Calculated properties

At the harmonic transition-state theory on rev-vdW-DF2 level, dissociation of adsorbed Si3H8 into adsorbed SiH3SiH2SiH2 and adsorbed H on Ni-terminated δ-Ni2Si(100), axes ordered b < a < c, at a CH2CHCH2 precoverage of 2.9 nm⁻² (cell cross-section 1.05 nm^2) (remark: this method missed its lab check on clean surfaces' barriers; the layer rearranges into a higher form than its reference, and a lower one may exist; an adsorbate has partly split; it may split as it lands) shows a log10 of the forward rate constant in s⁻¹ at 200 °C of 9.8, a log10 of the forward rate constant in s⁻¹ at 300 °C of 10.4 and a log10 of the forward rate constant in s⁻¹ at 400 °C of 10.8. At the harmonic transition-state theory on rev-vdW-DF2 level, the reaction Zr(CH3NCH2)(N(CH3)2)* → Zr(N(CH3)2)* + CH3NCH2* on Al-terminated D023-ZrAl3(110) (remark: this method missed its lab check on barriers) shows a log10 of the forward rate constant in s⁻¹ at 200 °C of -1.5, a log10 of the forward rate constant in s⁻¹ at 300 °C of 1.3, a log10 of the forward rate constant in s⁻¹ at 400 °C of 3.2 and a log10 of the reverse rate coefficient in s⁻¹ per surface site at 300 °C, for unit coverages of the reacting species of 8.8. According to harmonic transition-state theory on RPBE//rev-vdW-DF2, the reaction Si2Cl6* → SiCl2SiCl3* + Cl* on Co/Si-terminated CoSi(100) precovered with 13.7 Si per nm² (1.17 nm² cell) (remark: may be too fast, as any rise to the separated fragments isn't counted; the reactant is unbound in this method, so this means little) has a log10 of the forward rate constant in s⁻¹ at 200 °C of 2.7, a log10 of the forward rate constant in s⁻¹ at 300 °C of 4.3 and a log10 of the forward rate constant in s⁻¹ at 400 °C of 5.5. At the harmonic transition-state theory on RPBE//rev-vdW-DF2 level, NH3(ads) → NH2(ads) + H(ads) on Ru(10-15) with 0.6 nm⁻² of preadsorbed para-cymene (1.69 nm² cell, cymene: p-cymene) (remark: the barrier may be too high, as the path starts above the reactants' lowest state; the search may have missed a lower arrangement of the layer) shows a log10 of the forward rate constant in s⁻¹ at 200 °C of 4.2, a log10 of the forward rate constant in s⁻¹ at 300 °C of 5.7, a log10 of the forward rate constant in s⁻¹ at 400 °C of 6.7 and a log10 of the reverse rate coefficient in s⁻¹ per surface site at 300 °C, for unit coverages of the reacting species of -0.1. At the harmonic transition-state theory on optB88-vdW//rev-vdW-DF2 level, the reaction Rh(C2H4)2(acac)* → Rh(CH3C(O)CHC(CH2)O)(C2H4)2* + H* on Rh(100) (acac: acetylacetonate) (remark: the same calculation in rev-vdW-DF2 missed its lab check on barriers) shows a log10 of the forward rate constant in s⁻¹ at 200 °C of 7.3, a log10 of the forward rate constant in s⁻¹ at 300 °C of 8.3, a log10 of the forward rate constant in s⁻¹ at 400 °C of 8.9, a log10 of the reverse rate coefficient in s⁻¹ per surface site at 300 °C, for unit coverages of the reacting species of 1.6 and a log₁₀ of the surface reaction probability per collision from the gas phase at 300 °C of 0.0. According to harmonic transition-state theory on RPBE//rev-vdW-DF2, cleavage of Si3H8* into SiH3SiH2SiH2* and H* on NiSi(111) with Ni/Si termination and 1.9 preadsorbed EtCp per nm² (cell cross-section 1.54 nm^2) (remark: a lower path, on which other bonds change too, may exist; the reactant is unbound in this method, so this means little) has a log10 of the forward rate constant in s⁻¹ at 200 °C of 5.6, a log10 of the forward rate constant in s⁻¹ at 300 °C of 6.8 and a log10 of the forward rate constant in s⁻¹ at 400 °C of 7.6. According to harmonic transition-state theory on rev-vdW-DF2, the reaction AlH2(hfac)* → AlH(hfac)* + H* on Al/Cu-terminated η2-CuAl(001) (axes b < c < a) (hfac: hexafluoroacetylacetonate) (remark: this method missed its lab check on barriers) has a log10 of the forward rate constant in s⁻¹ at 200 °C of 7.3, a log10 of the forward rate constant in s⁻¹ at 300 °C of 8.4, a log10 of the forward rate constant in s⁻¹ at 400 °C of 9.1, a log10 of the reverse rate coefficient in s⁻¹ per surface site at 300 °C, for unit coverages of the reacting species of 8.6 and a log₁₀ of the surface reaction probability per collision from the gas phase at 300 °C of 0.0. According to harmonic transition-state theory on optB88-vdW//rev-vdW-DF2, SiF3I(ads) → SiF2I(ads) + F(ads) on HfSi(210) (Si termination, b < c < a setting) (remark: the same calculation in rev-vdW-DF2 missed its lab check on barriers; only an estimate, as no saddle converged) has a log10 of the forward rate constant in s⁻¹ at 200 °C of 7.2, a log10 of the forward rate constant in s⁻¹ at 300 °C of 8.0, a log10 of the forward rate constant in s⁻¹ at 400 °C of 8.5, a log10 of the reverse rate coefficient in s⁻¹ per surface site at 300 °C, for unit coverages of the reacting species of -5.4 and a log₁₀ of the surface reaction probability per collision from the gas phase at 300 °C of -1.9. At the harmonic transition-state theory on rev-vdW-DF2 level, the reaction Ni(CH2CHCH2)(Cp)* → Ni(cyclo[CCHCHCHCH])(CH2CHCH2)* + H* on Si-terminated NiSi2(111) precovered with 5.2 CH2CHCH2 per nm² (1.15 nm² cell) (remark: this method missed its lab check on clean surfaces' barriers; the surface itself rearranges; the layer rearranges into a lower form than its reference; the layer has a lower arrangement that the search missed; the saddle has no imaginary mode on a rigid slab; counts from the reactant's rearranged layer; the search may have missed a lower arrangement of the layer; a lower path may have been missed; may be too fast, as any rise to the separated fragments isn't counted) shows a log10 of the forward rate constant in s⁻¹ at 200 °C of -14.8, a log10 of the forward rate constant in s⁻¹ at 300 °C of -10.1 and a log10 of the forward rate constant in s⁻¹ at 400 °C of -6.8. At the harmonic transition-state theory on r2SCAN+rVV10//rev-vdW-DF2 level, the reaction AlHCl* → AlH* + Cl* on Al/Cu-terminated θ-CuAl2(101) (remark: the same calculation in rev-vdW-DF2 missed its lab check on barriers) shows a log10 of the forward rate constant in s⁻¹ at 200 °C of 9.1, a log10 of the forward rate constant in s⁻¹ at 300 °C of 9.7, a log10 of the forward rate constant in s⁻¹ at 400 °C of 10.1 and a log10 of the reverse rate coefficient in s⁻¹ per surface site at 300 °C, for unit coverages of the reacting species of 9.2. According to harmonic transition-state theory on RPBE//rev-vdW-DF2, the elementary step Al(C2H5)3* + RuF5* → Al(C2H5)3F* + RuF4* on Al/Ru-terminated RuAl(110) (remark: further bonds break past the saddle) has a log10 k_fwd (s⁻¹ per site, unit coverages) at 200 °C of 5.2, a log10 k_fwd (s⁻¹ per site, unit coverages) at 300 °C of 6.4 and a log10 k_fwd (s⁻¹ per site, unit coverages) at 400 °C of 7.2. According to harmonic transition-state theory on rev-vdW-DF2, CH3OH* → CH2OH* + H* on Mo(321) precovered with 7.2 Cl/nm² (cell cross-section 1.11 nm^2) (remark: this method missed its lab check on clean surfaces' barriers) has a log10 of the forward rate constant in s⁻¹ at 200 °C of 0.2, a log10 of the forward rate constant in s⁻¹ at 300 °C of 2.4, a log10 of the forward rate constant in s⁻¹ at 400 °C of 4.0, a log10 of the reverse rate coefficient in s⁻¹ per surface site at 300 °C, for unit coverages of the reacting species of 2.5 and a log10 of the reactive sticking coefficient at 300 °C, neglecting site blocking by the layer of -6.5. At the harmonic transition-state theory on RPBE//rev-vdW-DF2 level, the reaction Co(tmeda)Cl2* + Si(CH3)3* → Co(tmeda)Cl* + SiCl(CH3)3* on Co(0001) (tmeda: tetramethylethylenediamine) (remark: a bond is so stretched that an adsorbate may be little more than its pieces; the barrier may be far too high, as the path may not begin at the reactant's lowest pose; the path may not begin at the reactant's pose; only an estimate, as no saddle converged) shows a log10 k_fwd (s⁻¹ per site, unit coverages) at 200 °C of -6.2, a log10 k_fwd (s⁻¹ per site, unit coverages) at 300 °C of -2.7 and a log10 k_fwd (s⁻¹ per site, unit coverages) at 400 °C of -0.4. At the harmonic transition-state theory on r2SCAN+rVV10//rev-vdW-DF2 level, the reaction Co(acac)3* → Co(CH3C(O)CHC(CH2)O)(acac)2* + H* on Si-terminated CoSi2(111) precovered with 2.0 acac per nm² (1.49 nm² cell, acac: acetylacetonate) (remark: the same calculation in rev-vdW-DF2 missed its lab check on clean surfaces' barriers; may be too fast, as any rise to the separated fragments isn't counted) shows a log10 of the forward rate constant in s⁻¹ at 200 °C of 0.2, a log10 of the forward rate constant in s⁻¹ at 300 °C of 2.3, a log10 of the forward rate constant in s⁻¹ at 400 °C of 3.7 and a log10 of the reactive sticking coefficient at 300 °C, neglecting site blocking by the layer of -8.5. According to harmonic transition-state theory on rev-vdW-DF2, TaBr5* → TaBr4* + Br* on TaSi2(10-12), Si-terminated, 6.5 CH3 nm⁻² precoverage (cell cross-section 1.53 nm^2) (remark: this method missed its lab check on clean surfaces' barriers; the surface itself rearranges; the saddle has no imaginary mode on a rigid slab; the layer rearranges into a higher form than its reference, and a lower one may exist; getting through the layer probably has a higher barrier; may be too fast, as any rise to the separated fragments isn't counted) has a log10 of the forward rate constant in s⁻¹ at 200 °C of 5.9, a log10 of the forward rate constant in s⁻¹ at 300 °C of 6.7 and a log10 of the forward rate constant in s⁻¹ at 400 °C of 7.2. At the harmonic transition-state theory on rev-vdW-DF2 level, the reaction Ir(EtCp)(chd)* + O* → Ir(EtCp)* + cyclo[CH(O)CHCH2CH2CHCH]* on Ir(100) (chd: 1,3-cyclohexadiene) (remark: this method missed its lab check on barriers; an adsorbed state has a lower form, perhaps behind a barrier; the path may rise further; only an estimate, as no saddle converged) shows a log10 k_fwd (s⁻¹ per site, unit coverages) at 200 °C of -2.7, a log10 k_fwd (s⁻¹ per site, unit coverages) at 300 °C of -0.1 and a log10 k_fwd (s⁻¹ per site, unit coverages) at 400 °C of 1.7. At the harmonic transition-state theory on rev-vdW-DF2 level, the Hf(NH)F2*-to-Hf(HF)NF* step over the Hf/N-terminated HfN(100) facet (remark: this method missed its lab check on barriers; probably too high; no saddle, and the path may rise further) shows a log10 of the forward rate constant in s⁻¹ at 200 °C of -15.0, a log10 of the forward rate constant in s⁻¹ at 300 °C of -10.1 and a log10 of the forward rate constant in s⁻¹ at 400 °C of -6.6. According to harmonic transition-state theory on rev-vdW-DF2, Mo(CO)3(ads) → Mo(CO)2(ads) + CO(ads) on Mo/Si-terminated t-MoSi2(110) (remark: this method missed its lab check on barriers; no saddle, and the path may rise further) has a log10 of the forward rate constant in s⁻¹ at 200 °C of 7.7, a log10 of the forward rate constant in s⁻¹ at 300 °C of 8.8, a log10 of the forward rate constant in s⁻¹ at 400 °C of 9.6 and a log10 of the reverse rate coefficient in s⁻¹ per surface site at 300 °C, for unit coverages of the reacting species of 3.1. According to harmonic transition-state theory on rev-vdW-DF2, detachment of the CCHCHCHCHCH ring from W(cyclo[CCHCHCHCHCH])(C6H6)* on W(110), with the ring and W(C6H6) both remaining adsorbed (remark: this method missed its lab check on barriers; an adsorbate's ring lies on the surface, and has nearly left its metal) has a log10 of the forward rate constant in s⁻¹ at 200 °C of 2.4, a log10 of the forward rate constant in s⁻¹ at 300 °C of 4.4, a log10 of the forward rate constant in s⁻¹ at 400 °C of 5.8 and a log10 of the reverse rate coefficient in s⁻¹ per surface site at 300 °C, for unit coverages of the reacting species of 6.3. According to harmonic transition-state theory on r2SCAN+rVV10//rev-vdW-DF2, *Al(CH3)F → *Al(CH3) + *F over Pt(111) (remark: the same calculation in rev-vdW-DF2 missed its lab check on barriers; a bond is so stretched that an adsorbate may be little more than its pieces) has a log10 of the forward rate constant in s⁻¹ at 200 °C of -8.9, a log10 of the forward rate constant in s⁻¹ at 300 °C of -5.0 and a log10 of the forward rate constant in s⁻¹ at 400 °C of -2.2. According to harmonic transition-state theory on optB88-vdW//rev-vdW-DF2, the reaction Ni(tmeda)Cl* + Al(CH3)2Cl2* → Ni(tmeda)(CH3)Cl* + Al(CH3)Cl2* on Al-terminated NiAl(100) (tmeda: tetramethylethylenediamine) (remark: the same calculation in rev-vdW-DF2 missed its lab check on barriers) has a log10 k_fwd (s⁻¹ per site, unit coverages) at 200 °C of -6.2, a log10 k_fwd (s⁻¹ per site, unit coverages) at 300 °C of -3.0 and a log10 k_fwd (s⁻¹ per site, unit coverages) at 400 °C of -0.8. According to harmonic transition-state theory on r2SCAN+rVV10//rev-vdW-DF2, the reaction AlH3(N(CH3)3)* → AlH2(N(CH3)3)* + H* on Al/Ir-terminated IrAl(110) precovered with 2.9 CH2CHCH2 per nm² (cell cross-section 1.02 nm^2) (remark: the same calculation in rev-vdW-DF2 missed its lab check on clean surfaces' barriers; a bond is so stretched that an adsorbate may be little more than its pieces; only an estimate, as no saddle converged; may be too fast, as any rise to the separated fragments isn't counted) has a log10 of the forward rate constant in s⁻¹ at 200 °C of 8.3, a log10 of the forward rate constant in s⁻¹ at 300 °C of 9.2 and a log10 of the forward rate constant in s⁻¹ at 400 °C of 9.7. At the harmonic transition-state theory on RPBE//rev-vdW-DF2 level, the reaction Zr(CH3O)(CH3)* → Zr(CH3)* + CH3O* on Si-terminated ZrSi2(021) (axes c < a < b) (remark: the barrier may be too low, as DFT didn't follow the whole path) shows a log10 of the forward rate constant in s⁻¹ at 200 °C of 4.9, a log10 of the forward rate constant in s⁻¹ at 300 °C of 6.3, a log10 of the forward rate constant in s⁻¹ at 400 °C of 7.3 and a log10 of the reverse rate coefficient in s⁻¹ per surface site at 300 °C, for unit coverages of the reacting species of 7.2. At the harmonic transition-state theory on RPBE//rev-vdW-DF2 level, the surface reaction Ni(tmeda)Cl2(a) + AlCl3(a) → Ni(tmeda)Cl(a) + AlCl4(a) on a slab of Al-terminated Ni2Al3(10-11) (tmeda: tetramethylethylenediamine) (remark: the path may rise further; a much lower path may exist; only an estimate, as no saddle converged) shows a log10 k_fwd (s⁻¹ per site, unit coverages) at 200 °C of -8.0, a log10 k_fwd (s⁻¹ per site, unit coverages) at 300 °C of -4.6, a log10 k_fwd (s⁻¹ per site, unit coverages) at 400 °C of -2.2 and a log10 of the reverse rate coefficient in s⁻¹ per surface site at 300 °C, for unit coverages of the reacting species of -3.6.